First-principles data

## GeSi (space group No. 187), +0.5% biaxial strain in the (0001) plane
PBEsol on HSE06 bands + SOC results
300 K hole mobility in the direction normal to the strained plane: 1907 cm² V⁻¹ s⁻¹

## wurtzite BeTe, -1.2% biaxial strain in the (0001) plane
PBEsol on HSE06 bands + SOC results
300 K hole mobility in the direction normal to the strained plane: 458.0 cm² V⁻¹ s⁻¹
expt.: unstrained BeTe (zincblende, F-43m): hole mobility = 20 cm²/(V s) (298 K)

## chalcopyrite BeN₂Si (space group No. 122)
PBEsol on HSE06 bands + SOC results
300 K hole mobility in the direction normal to the strained plane: 66.42 cm² V⁻¹ s⁻¹

## B₄N₃P (space group No. 8), -1% biaxial strain in the (001) plane
PBEsol on HSE06 bands + SOC results
remark: doubtful
300 K hole mobility in the direction normal to the strained plane: 247.4 cm² V⁻¹ s⁻¹